First-principles data

Q: What does HSE06 hybrid DFT give for substitutional niobium on the silicon site in beta-silicon nitride (charge 0, spin 1/2, about Cs symmetry, nucleus: N with 2 Si at 1.69 to 1.70 Å and 1 Nb at 1.95 Å, 1.95 Å from the atom with the most spin)?
A: The spin-up minus spin-down p occupation in the atom's PAW sphere is -0.003 electrons.

Q: What does r2SCAN+rVV10//rev-vdW-DF2 give for the reaction SiH3Cl* → SiH2Cl* + H* on Si-terminated IrSi(011) (axes b < a < c) precovered with 19.1 Ir per nm² (1.57 nm² cell) (remark: the same calculation in rev-vdW-DF2 missed its lab check on clean surfaces' barriers; an adsorbed state may be short-lived; the saddle is mainly another motion than the bond's breaking)?
A: The reverse activation energy relative to the separately adsorbed products is 2.14 eV.

Q: What does r2SCAN meta-GGA give for an O vacancy with 2 N in place of 2 O beside it near the interface of amorphous ZrO2 on amorphous Al2O3 (0.1 Å into the amorphous Al2O3 from interface 1) (remark: one site in one model; includes a wider rearrangement of the stack; a lower structure may be missing; involves a charge at which two N have bonded as N2 or its anion; a nearby site is lower; a lower state of another sort isn't counted; not checked against measurements)?
A: The ΔE of passivation exchanging atoms with molecular N2 and O2 (negative means exothermic), E_F = midgap of amorphous ZrO2 is 7.72 eV.

Q: What does r2SCAN with semicore states give for an O atom (bonded to 3 In at 2.04 to 2.23 Å) in amorphous In-Ga-Zn oxide (In:Ga:Zn = 10:1:1) (defect-free, quenched sample 7) (remark: such values missed their lab check; a learned potential made the glass)?
A: The nuclear quadrupole coupling constant C_Q of ¹⁷O is 5.71 MHz.

Q: What does r2SCAN+rVV10 give for a surface O atom (bonded to H and Zn, and to Hf of the adsorbate; donating an H bond to O; 0.5 Å above the adsorbate-free surface's top heavy atom; one of 2 alike) beside intact adsorbed HfCp(NMe2)3 on hydroxylated w-ZnO(0001) with a bridging OH coverage of 5.6 nm⁻² (adsorbate coverage of 0.92 per nm²) (remark: the slab has an unscreened polarization field; partly dissociated, with a bond stretched by over 18%; a bond of the surface opens)?
A: The interatomic distance between bonded O and H atoms is 0.98 Å, the interatomic distance between bonded O and Zn atoms is 1.96 Å, the substrate–adsorbate bond distance d(O–Hf) is 2.17 Å and the H-bond distance between its own H and the accepting O atom is 1.87 Å.

Q: What does HSE06 hybrid DFT give for O_i near the a-HfO2/a-InGaZn4O7 interface (within amorphous InGaZn4O7, 4.0 Å off interface 2, attached to 1 O in charge state q = +2, to 4 Zn in charge state q = -2) (remark: one site in one model; this method missed its lab check)?
A: The effective electron correlation energy, U_eff, of the defect in charge state -1 is -0.67 eV.

Task: estimate the r2SCAN meta-GGA result for an O atom (bonded to 2 In and 2 Zn; 3.11 Å from the defect) at an O vacancy holding one H (charge +1; as H on metal; the missing O was bonded to 1 In and 2 Zn; nearest metals Zn at 1.7 Å, Zn at 1.9 Å, In at 2.2 Å, Zn at 3.3 Å and Zn at 3.5 Å) in amorphous indium-zinc oxide (1:1 In:Zn) (remark: not checked against measurements; a learned potential made the glass; without the cell's charged background, about 0.2 eV higher per unit of positive charge; with the core hole its sign may differ).
Answer: ΔE_B(O 1s, initial state) with respect to the pristine-film O average 0.50 eV and initial-state O 1s core-level shift (CLS) from the same atom's binding energy in the pristine structure 0.10 eV

Task: estimate the ωB97M-V/SMD//B3LYP-D4 result for F⁻ attack on BF2–OSi(OH)3 with B–O bond rupture in water (molecular model of borosilicate glass) (3 extra explicit H2O, [etchant] = 1 M, associative pathway) (remark: this method missed its lab check; the vibrations don't confirm a saddle).
Answer: ΔG‡ component at 25 °C from the electronic energy in vacuum 71.0 kJ/mol, continuum solvation correction ΔΔG_solv to the free-energy barrier at 25 °C 36.4 kJ/mol, ZPE part of the Gibbs barrier (25 °C) -5.9 kJ/mol, thermal enthalpy part of the Gibbs energy barrier at 25 °C 0.5 kJ/mol and entropic contribution (−TΔS‡) to the Gibbs free energy of activation at 25 °C -5.3 kJ/mol

Task: estimate the HSE06 hybrid DFT result for substitutional manganese on the lanthanum site in A-lanthanum(III) oxide (charge -1, spin 5/2, about C3v symmetry, nucleus: La with 7 O at 2.33 to 2.79 Å, 3.42 Å from the atom with the most spin, mean of 3 alike).
Answer: atomic spin population (Voronoi partitioning) 0.001 electrons and atomic f spin population ρ_f (PAW sphere) 0.001 electrons

Q: What does r2SCAN+rVV10 give for the ligand transfer F* + Si(CH3)3(NMe2) → NMe2* + SiF(CH3)3, which hands NMe2 to a top Sc atom (originally bonded to 5 F) on ScF3(100) (5-fold-coordinated site) (cell area 1.62 nm²)?
A: The q_Bader(Sc, reacting atom) at the TS is 2.20 e, the q_Bader(F, reacting atom) at the TS is -0.84 e, the q_Bader(Si, reacting atom) at the TS is 2.92 e and the q_Bader(N, reacting atom) at the TS is -1.21 e.

Q: What does RPBE + harmonic transition-state theory on rescaled r2SCAN geometries and vibrations give for diffusion of interstitial oxygen in Ta5N6 in P6_3/mcm (along the slowest direction, in the (001) plane) (remark: not checked against measurements; the real crystal is probably full of vacancies, unlike this ideal one; a lower path may have been missed; most of the impurity would be trapped at vacancies, so a measured diffusivity would be lower)?
A: The log10 of the diffusion coefficient in m²/s at 100 °C is -36.8, the log10 of the diffusion coefficient in m²/s at 400 °C is -23.1, the log10 of the diffusion coefficient in m²/s at 800 °C is -16.7, the diffusion E_a (local Arrhenius slope, 400 °C) is 2.28 eV and the common logarithm of the diffusion frequency factor D₀ in m²/s at 400 °C is -6.0.

Q: What does r2SCAN-D4/SMD//B3LYP-D4 with 12 explicit outer waters give for the aqueous equilibrium [Sc(C6H6O7)(H2O)4]⁺ ⇌ [Sc(C6H5O7)(H2O)4] + H⁺ (ligand, in any protonation state: citrate) (remark: the same calculation in ωB97M-V/SMD missed its lab check; the method's mean absolute error on like measurements is 2.6 log units)?
A: The pKa value at 25 °C is 1.0.